hybrid DFT (HSE06) predicts that the (100) surface of ZrO2 [P42/nmc] (ending in ZrO2 over ZrO2, from the bulk band edges) has an electron affinity of 0.9 eV. Experiment gives ZrO2 (phase not stated) an electron affinity of 2.07 eV.

DFT (r2SCAN) gives a (11-20)-oriented surface of Sc6MoO12 [R-3] (top layer Sc, then O, O, Sc and O, from the bulk band edges) an electron affinity of 2.4 eV.